Mg4Pd2Ag3 intermetallic (#164), (10-10) facet, d_slab = 7.8 Å by r²SCAN+D3(BJ)-ATM -> surface energy 1.39 J/m²
Sc2AsSb (R-3m), Ge substituting for Sb, 1 in 7 by PBEsol -> density of states within about 0.4 eV of the Fermi energy 0.270 states/eV per atom
NaAg5As2S8 (Pm) by PBEsol -> average electron effective mass 0.12 m_0
Co4Pt4Ni (I4/mmm) by PBEsol (remark: without LO-TO splitting) -> highest-frequency Γ mode without LO–TO splitting 245 cm^-1